crystal & case & method & remark & energy difference between heaped or upright and flat-lying structures (former minus latter) [eV] \\
\hline
Re cluster of 2 atoms on the hydroxylated α-Al$_2$O$_3$(0001) surface, with 15.3 bridging OH per nm² & prior to any reaction with the substrate & PBEsol & the same calculation in r2SCAN+rVV10 missed its lab check; may include a change of the surface itself; the flat form isn't level & 0.01 \\
In_n cluster (n = 4) on silylated α-cristobalite SiO$_2$(101) (OSiMe3 coverage 2.4 nm⁻², OH coverage 2.4 nm⁻²) & prior to any reaction with the substrate & r2SCAN+rVV10 & this method missed its lab check; may include a change of the surface itself; an atom lies within the surface; the flat form isn't level & -0.21 \\
4-atom palladium cluster supported on monolayer SnS$_2$ in the 1T phase & prior to any reaction with the substrate & PBEsol & the same calculation in r2SCAN+rVV10 missed its lab check; rests on an intact structure that is metastable against reacting with the surface; the flat form isn't level & 1.46 \\
cluster of 3 Fe atoms on adsorbate-free Si(100) in the p(2×2) buckled-dimer reconstruction & prior to any reaction with the substrate & rev-vdW-DF2 & the same calculation in r2SCAN+rVV10 missed its lab check; may include a change of the surface itself; an atom lies within the surface; the two forms lie at unlike depths, so it's no preference of shape; rests on an intact structure that is metastable against reacting with the surface; the flat form isn't level & 0.60 \\
a 4-atom Zn cluster on bare NiAl(110) & unreacted with the surface & RPBE & the same calculation in r2SCAN+rVV10 missed its lab check; a larger cell may hold a lower, longer shape & 0.28 \\
5-atom tungsten nucleus on the clean IrO$_2$(110) surface & prior to any reaction with the substrate & r2SCAN+rVV10 & this method missed its lab check; rests on an intact structure that is metastable against reacting with the surface; the thin slab distorts & -0.67 \\
supported Cu_3 cluster on θ-TaN(0001) terminated by a complete NH layer at the next N positions & prior to any reaction with the substrate & RPBE & the same calculation in r2SCAN+rVV10 missed its lab check; another search's cluster is lower in this method; rests on an intact structure that is metastable against reacting with the surface; an idealized termination & -2.07 \\
Mg_4 cluster supported on a MoTe$_2$ monolayer & prior to any reaction with the substrate & PBEsol & the same calculation in r2SCAN+rVV10 missed its lab check & 0.27 \\
Fe_5 cluster supported on a WS$_2$ monolayer & prior to any reaction with the substrate & rev-vdW-DF2 & the same calculation in r2SCAN+rVV10 missed its lab check; the flat form isn't level & -0.98 \\
cluster of 6 Cu atoms on the bare monoclinic WO$_3$(001) surface & prior to any reaction with the substrate & HSE06+D3(BJ)//r2SCAN+rVV10 & the same calculation in r2SCAN+rVV10 missed its lab check; the program warned about an electronic state; the flat form isn't level & -0.85 \\
6-atom iron cluster on the (111) surface of copper & prior to any reaction with the substrate & RPBE & the same calculation in r2SCAN+rVV10 missed its lab check & -0.24 \\
2-atom iron nucleus on the clean MgO(100) surface & prior to any reaction with the substrate & HSE06+D3(BJ)//r2SCAN+rVV10 & the same calculation in r2SCAN+rVV10 missed its lab check; the heaped form may be barely stable, or a saddle & 0.30 \\